{"formula": "Ba3ScTi2O9", "sg": "P-3m1, trigonal", "case": "neutral missing Ba atom (site 1 of 2), 30-atom simulation cell", "xc": "PBEsol", "remark": "doubtful", "spin polarization near the Fermi level [%]": -42.09, "net spin magnetic moment per cell [Bohr magnetons]": 3.874}
{"formula": "Ba4Fe3PbO12", "sg": "Im-3m", "case": "Sr substituting for Ba, 1 in 8", "xc": "r2SCAN", "remark": "doubtful", "spin polarization near the Fermi level [%]": 71.23}
{"formula": "Sr2CoO2Cl2", "sg": "I4/mmm, tetragonal", "case": "Al substitutional on Co, 1 out of 5", "xc": "HSE12", "spin polarization near the Fermi level [%]": -99.99, "net spin magnetic moment per cell [Bohr magnetons]": 11, "maximum spin magnetic moment on a single atom [Bohr magnetons]": 2.480}
{"formula": "Nb3MnSe6", "sg": "P6322, hexagonal", "case": "Sb substitutional on Nb (site 2 of 2), 1 out of 12", "xc": "r2SCAN", "remark": "doubtful: the average over energy may be far from the value at the Fermi level itself, and can even change the other way", "spin polarization near the Fermi level [%]": 29.24}
{"formula": "MnRh2Al", "sg": "Fm-3m", "case": "(110) surface, 6.3 Å film", "xc": "HSE06", "remark": "doubtful", "spin polarization near the Fermi level [%]": -19.97}
{"formula": "InCoF6", "sg": "R-3", "case": "neutral F vacancy, 32-atom cell", "xc": "r2SCAN", "spin polarization near the Fermi level [%]": -100, "net spin magnetic moment per cell [Bohr magnetons]": 15, "maximum spin magnetic moment on a single atom [Bohr magnetons]": 3.186}
{"formula": "Mg6MnFeO8", "sg": "P4/mmm, tetragonal", "xc": "r2SCAN+rVV10", "spin polarization near the Fermi level [%]": 99.99, "maximum spin magnetic moment on a single atom [Bohr magnetons]": 4.267}
{"formula": "NiO", "sg": "Fm-3m, cubic", "xc": "vdW-DF2", "remark": "not the ground state; doubtful", "spin polarization near the Fermi level [%]": -1.58}
{"formula": "FeRhPd", "sg": "P4/nmm, tetragonal", "case": "(110) surface, t_film = 3.8 Å", "xc": "BLYP", "spin polarization near the Fermi level [%]": -21.73, "maximum spin magnetic moment on a single atom [Bohr magnetons]": 3.166}
{"formula": "ordered Mn2Ga0.5Al0.5", "sg": "Cmmm, orthorhombic", "case": "(100) surface, t_film = 5.8 Å", "xc": "HISS", "remark": "doubtful", "spin polarization near the Fermi level [%]": 21.10}
{"formula": "TiS", "sg": "P63/mmc, hexagonal", "case": "Fe substitutional on Ti, 1 out of 18", "xc": "r2SCAN+rVV10", "spin polarization near the Fermi level [%]": -1.03, "maximum spin magnetic moment on a single atom [Bohr magnetons]": 2.917}
{"formula": "L21 MnCo2Sn", "xc": "PBEsol", "remark": "doubtful", "spin polarization near the Fermi level [%]": 48.82}
{"formula": "CoNi2", "sg": "I41/amd, tetragonal", "case": "(001) surface, t_film = 5.2 Å", "xc": "r2SCAN", "remark": "doubtful", "spin polarization near the Fermi level [%]": -71.13}
{"formula": "ErAgTe2", "sg": "P-421m, tetragonal", "case": "(001) surface, t_film = 9.4 Å", "xc": "PBEsol", "spin polarization near the Fermi level [%]": -69.86, "maximum spin magnetic moment on a single atom [Bohr magnetons]": 2.595}
{"formula": "FeTeSe", "sg": "P2/m, monoclinic", "case": "Br substitutional on Se, 1 out of 8", "xc": "PBEsol", "remark": "doubtful: the smearing may have much effect on the result", "spin polarization near the Fermi level [%]": 0.78, "net spin magnetic moment per cell [Bohr magnetons]": 0.602, "maximum spin magnetic moment on a single atom [Bohr magnetons]": 0.207}
{"formula": "ZrTa2MoS8", "sg": "Pmm2", "case": "neutral Mo-on-Ta antisite (site 1 of 2), 24-atom cell", "xc": "r2SCAN+rVV10", "spin polarization near the Fermi level [%]": 1.00}